*Co(CH3)Cl + *H → *CoCl + *CH4 on Co(0001) | r2SCAN+rVV10//rev-vdW-DF2 (remark: the same calculation in rev-vdW-DF2 missed its lab check; the saddle is only one stage's, and another may be higher; DFT didn't follow the whole path) | transition-state energy relative to the separately adsorbed reactants: 0.93 eV
Ca + Hf system (two neutral atoms in free space), lowest electronic state found, spin-unrestricted | scalar-relativistic r2SCAN | expectation value of the total spin-squared operator S² at r = 0.3 Å: 2.01 | expectation value of the total spin-squared operator S² at r = 0.35 Å: 2.01 | expectation value of the total spin-squared operator S² at r = 0.4 Å: 2.08 | expectation value of the total spin-squared operator S² at r = 0.45 Å: 2.05 | expectation value of the total spin-squared operator S² at r = 0.5 Å: 2.03 | expectation value of the total spin-squared operator S² at r = 0.6 Å: 2.01
Sn(NMe2)4 adsorbed on bare β-Ga2O3(010), coverage 0.73 per nm², intact | r2SCAN+rVV10 (remark: not checked against measurements; partly dissociated, with a bond stretched by over 18%; the surface is metastable, as it has a lower form) | binding energy to the surface (negative if bound): -4.91 eV
reaction TaBr5(g) + 7/3 [AlI3]2(g) + 7 H2(g) → Al3Ta(s) + 5/3 AlBr3(g) + 14 HI(g) | optB88-vdW//rev-vdW-DF2 (remark: this method missed its lab check, putting depositions too far uphill) | ΔE_rxn (electronic): 13.77 eV | Gibbs free energy of reaction at 200 °C and 1 bar partial pressure of each gas: 9.44 eV | Gibbs free energy of reaction at 300 °C and 1 bar partial pressure of each gas: 8.64 eV | Gibbs free energy of reaction at 400 °C and 1 bar partial pressure of each gas: 7.87 eV
LaCl3 in its bulk form in P63/m, etch reaction LaCl3(s) + 3 Hacac(g) → La(acac)3(g) + 3 HCl(g) | r2SCAN+rVV10 | net reaction energy per atom removed: 2.70 eV
gas-phase reaction HfF(NMe2)3 → HfF(NMe2)2 + NMe2 | a collision-limit estimate on CCSD(T)//PBE0-D3(BJ) (remark: not checked against measurements) | log10(k∞,max/s⁻¹) at 200 °C: -23.8 | log10(k∞,max/s⁻¹) at 300 °C: -16.2 | log10(k∞,max/s⁻¹) at 400 °C: -10.8
anatase TiO2 with 1 Zn for Ti and 2 Ta for Ti in 8 formula units, lowest arrangement found, stress-free, space group Cm, the ideal anatase cell's axes a ≤ b | r2SCAN+rVV10 (remark: this method missed its lab check) | frequency of the soft mode polarized along a: 52 cm^-1 | frequency of the soft mode polarized along b: 121 cm^-1 | ω_soft (E ∥ c): 294 cm^-1 | relative weight of the soft mode in the phonon part of the permittivity (E ∥ a): 0.12 | soft-mode share of the b-axis lattice permittivity: 0.15 | soft-mode dielectric strength normalised to the sum over all polar phonons (E ∥ c): 0.18
pristine surface of amorphous InGaZnO4, C atom (bonded to 3 H and N; one of 2 alike) of intact adsorbed SiMe3(NMe2), coverage 0.86 per nm² | r2SCAN on r2SCAN+rVV10 geometries (remark: one small patch, and a learned potential made the glass) | atoms-in-molecules (AIM) charge on C in the ground state: 0.30 e | Bader atomic charge q(C) in the core-hole final state, hole charge counted: -0.81 e | increase in the adsorbate's Bader electron population with the core hole (an overestimate of the charge transfer): 0.14
an isolated pair of neutral Mo and Ta atoms, lowest electronic state found | scalar-relativistic r2SCAN | HOMO level at 0.8 Å separation: -2.49 eV | HOMO level at 0.9 Å separation: -2.72 eV | HOMO level at 1 Å separation: -2.82 eV | HOMO level at 1.1 Å separation: -2.89 eV | HOMO level at 1.2 Å separation: -2.97 eV | HOMO level at 1.3 Å separation: -3.11 eV
gaseous InMe2(CH2SiMe3), name: dimethyl(trimethylsilylmethyl)indium | ωB97M-V//ωB97X-D3(BJ) | C 2p character of the orbital vacated on vertical ionization: 78 % | In 5p character of the orbital vacated on vertical ionization: 9 % | rms radius of the hole orbital for vertical ionization: 2.2 Å
Si on C's site near the interface of SiO2 on the polar faces of 4H-SiC, 3.0 Å into the 4H-SiC from interface 2, the C face, (000-1), of 4H-SiC against SiO2, at a site bonded to 4 Si | TASK (remark: one site in one model; shallow levels aren't counted) | equilibrium charge state for EF = E_VBM of 4H-SiC: 1 e | stable defect charge in the n-type limit (EF = E_CBM) of 4H-SiC: -2 e
bare Ru(0001) surface, Cl atom (bonded to 3 Ru of the surface; one of 3 alike) of the adsorbed product of the step MoCl3* → MoCl2* + Cl* (earlier: MoCl5 dissociates at its bond to Cl, then the fragment gives Cl to the face), coverage 0.99 per nm² | PBEsol ΔSCF on r2SCAN+rVV10 geometries (remark: not checked against measurements; the product may have lower forms) | Cl 2p3/2 BE shift (after adding the work function of the surface without adsorbates, reference: Cl attached to H in HCl vapor): -3.25 eV
gas-phase reaction CH2CHNH2 → CH2CHNH + H | rev-vdW-DF2//PBE0-D3(BJ) | ΔH_298K of reaction: 368.7 kJ mol⁻¹
amorphous SiO2 (low density), one H2O molecule | transition-state theory on r2SCAN+rVV10 (remark: not checked against measurements; the glass is a bond-switching model; uncertain by an order of magnitude or more; a real film may be far more permeable; in some cells what the saddle joins is unconfirmed, or a lower path may be missing, or the top is approximate, as no saddle converged, or one of the path's saddles is unconfirmed, so the barrier may be too low) | log₁₀[P/(mol m⁻¹ s⁻¹ Pa⁻¹)] for the dilute gas at 200 °C, 5-cell median: -12.0 | log₁₀[P/(mol m⁻¹ s⁻¹ Pa⁻¹)] for the dilute gas at 400 °C, 5-cell median: -12.5 | log₁₀[P/(mol m⁻¹ s⁻¹ Pa⁻¹)] for the dilute gas at 900 °C, 5-cell median: -12.9
gas-phase reaction e + (TaF5)2 → TaF5⁺ + TaF5 + 2e (dissociative ionisation) | PBE0-D3(BJ)//ωB97X-D3(BJ) (remark: not checked against measurements) | thermochemical onset at 0 K: 14.24 eV
In_Li defect at the (11-20) 180° domain wall in R3c LiNbO3, the Y wall, charge +2, defect at (0.25, 0.25, 0.25) of the non-polar parent's rhombohedral cell, one defect per 82 Å² of wall | HSE06 on r2SCAN+rVV10 geometries (remark: not checked against measurements; uncorrected for its images' field, which can attract the wall) | E_bind (defect–wall, positive when attractive): 0.010 eV | absolute difference in defect energy between the two domains: 0.001 eV
Si-O bond-breaking step in the wet etch of Si(CH3)(OH)2-OSiH3 (low-k organosilicate glass cluster model) by aqueous HF with HCl, 3 further explicit waters, etchant at 1 mol/L, its parts already together, associative path | LC-ωPBE-D3(BJ)/SMD//B3LYP-D4 (remark: this method missed its lab check) | free energy of the pre-reaction complex with respect to the isolated reactants at 25 °C: 14.3 kJ mol⁻¹ | relative Gibbs free energy of TS1 (Si-F bond forming and 2 H transfers, 25 °C, separated reactants set to zero): 63.7 kJ mol⁻¹ | free-energy difference at 25 °C (first intermediate, an adduct, minus separated reactants): 32.6 kJ mol⁻¹ | ΔG of TS2 vs. separated reactants (H transfer, 25 °C): 57.7 kJ mol⁻¹ | ΔG of the second intermediate vs. separated reactants (adduct, 25 °C): 48.2 kJ mol⁻¹ | Gibbs free energy of TS3 (Si-O bond cleavage and H transfer) relative to the separated reactants at 25 °C: 57.8 kJ mol⁻¹
solid W(C2HF2N)(CO)5 (C2HF2N has SMILES [C-]#[N+]C(F)F), molecular crystal, space group P-1, 2 formula units per primitive cell, hypothetical packing copied from the Cr analogue | r2SCAN-D4//rev-vdW-DF2 (remark: the same calculation in rev-vdW-DF2 missed its lab check on differences between like compounds) | ΔE_sub (static, no vibrations): 96.0 kJ mol⁻¹ | sublimation enthalpy ΔH_sub at 298 K: 90.3 kJ mol⁻¹ | D4 dispersion correction to the static sublimation energy: 51.3 kJ mol⁻¹
gas-phase reaction TaCl4(NiPr2) → TaCl4 + NiPr2 | a collision-limit estimate on ωB97M-V//PBE0-D3(BJ) (remark: not checked against measurements) | log10(k∞,max/s⁻¹) at 200 °C: -12.6 | log10(k∞,max/s⁻¹) at 300 °C: -6.9 | log10(k∞,max/s⁻¹) at 400 °C: -2.9
Mo3Si (trimolybdenum silicide) in Pm-3n, randomly distributed substitutional Si on Mo sites, 12.0 per 100 lattice sites, or 16% of the Mo sites | LDA on PBEsol geometries | density of states at the Fermi level: 0.54 states/(eV atom)
one Rh atom on free-standing monolayer h-BN with a single B vacancy whose 3 rim atoms are replaced by O, where it lands, in a periodic sheet of 71 atoms | r2SCAN+rVV10 | HOMO energy relative to the vacuum level on the atom's side: -3.94 eV | E_LUMO − E_vac (atom side): -2.67 eV
amorphous-phase ZrO2, one H2O molecule, at one cell's lowest site, centred 1.54 Å from the nearest atom of the undisturbed glass, closest contact H to O 1.49 Å | rev-vdW-DF2 on r2SCAN+rVV10 geometries (remark: not checked against measurements; a learned potential made the glass; bonds of the glass change; for the intact gas, which may also react with the glass) | E_sol (vs. free gas, < 0 if bound): -0.67 eV
amorphous HfO2 with 6.7 OH per nm², reaction O-H* + Hf(MeCp)2Me2 → O-Hf(MeCp)Me2* + MeCpH (Hf(MeCp)2Me2 = dimethylbis(methylcyclopentadienyl)hafnium) at a full inhibitor layer of acetic acid (bound by AcOH + OH* → C2H3O2* + H2O; 6.7 per nm²), less one molecule per cell,, 1.19 nm² cell | optB88-vdW//r2SCAN+rVV10 (remark: not checked against measurements; a surface atom is drawn up, over an unknown barrier; one patch of a glass that a learned potential made) | reaction energy before product desorption, relative to the separated reactants: -0.35 eV | overall reaction energy, separated reactants to separated products: -0.02 eV
product-side complex on the gas-phase silylation pathway from InCl3 + Si2H6 to In(SiH3)Cl2 + SiH3Cl, singlet | r2SCAN-D4//ωB97X-D3(BJ) (remark: not checked against measurements) | enthalpy relative to the separated reactants at 298 K: -66.5 kJ mol⁻¹
BeO in the rock-salt structure, stress-free, space group Fm-3m | PBEsol (remark: not checked against measurements; the rock-salt cell is probably only metastable) | minimum Γ-point optical phonon wavenumber (16-atom cell, without LO/TO splitting): 130 cm^-1 | highest optic-mode wavenumber at the Brillouin-zone centre (cell of 16 atoms, LO–TO splitting omitted): 952 cm^-1
wurtzite aluminum nitride in P6_3mc, vacant N site paired with a Ga atom occupying an Al lattice site, charge -1, atom: Ga with 3 N at 2.01 to 2.04 Å, part of the defect | r2SCAN (remark: the vacancy's electrons may be shared out unevenly) | QTAIM atomic charge of Ga in the ground state: 0.47 e
wurtzite cadmium selenide in P6_3mc, Ti interstitial defect | r2SCAN+rVV10 with HSE06 band edges (remark: a lower state may be missing; spin-orbit coupling matters here, and is left out; less sure for a partly filled d or f shell; an unsure finite-size correction) | charge-state transition level (3+/2+) referenced to the VBM: 0.31 eV | charge-state transition level (3+/2+) under the CBM: 1.27 eV
wurtzite ZnO in P63mc, N on O's site next to interstitial Li, charge 0, atom: Li with 2 O at 1.91 Å, 1 N at 1.93 Å and 6 Zn at 2.40 to 2.41 Å, part of the defect | r2SCAN | QTAIM atomic charge of Li in the ground state: 0.83 e
organosilicate glass (SiCOH) with CH2 as a quarter of its bridges (modelled as Si32C16O48H32), reaction Si-O + HBr → Si-Br + H-O of one molecule with one Si-O bond, at one 1.62 Å bond picked as typical, with the attacked Si bonded to 4 O, and the leaving O to 2 Si at an angle of 144° to the bond | transition-state theory on r2SCAN+rVV10 (remark: not checked against measurements; the glass is a bond-switching model; the attacked bond doesn't fully break; no tunnelling or back reaction) | log10 prefactor (s⁻¹, incl. ZPE term, 25 °C): 11.2 | log10 of the first-order rate constant in s⁻¹ at 400 °C for a molecule adjacent to the bond: 2.7 | lg r at 400 °C (reaction frequency r per bond in s⁻¹, gas uptake equilibrated at 1 bar): -6.6 | log10 prefactor (s⁻¹, incl. ZPE term, 400 °C): 11.9 | log10 of the first-order rate constant in s⁻¹ at 900 °C for a molecule adjacent to the bond: 6.8 | lg r at 900 °C (reaction frequency r per bond in s⁻¹, gas uptake equilibrated at 1 bar): -1.3
4H-SiC in P63mc, vacancy of Si next to interstitial H, 4H polytype, charge -1, spin 1, on the hexagonal site of Si, about C3v symmetry, nucleus: Si with 4 C at 1.83 to 1.91 Å, 1.83 Å from the atom with the most spin, mean of 6 alike | DD-PBE0 on HSE06 geometries | N↑ − N↓ in the atom's Voronoi cell: 0.010 electrons
substitution step from [Si(OH)4] + C2H4O2 to [Si(C2H3O2)(OH)3] + H2O in water, ligand, in any protonation state: acetate | ωB97M-V/C-PCM//B3LYP-D4 with no outer waters (remark: not checked against measurements, and ωB97M-V/SMD's mean absolute error on binding constants is 8.1 log units) | log10 equilibrium constant (25 °C): -3.4
clean Si(001)-2×1, with its top layer of Ge, reaction Si (adatom) + Ge (top layer) → Si (top layer) + Ge (adatom) (an adatom's exchange into the top layer), 2.36 nm² cell | r2SCAN+rVV10 (remark: not checked against measurements) | barrier height: 0.95 eV | backward reaction barrier: 0.97 eV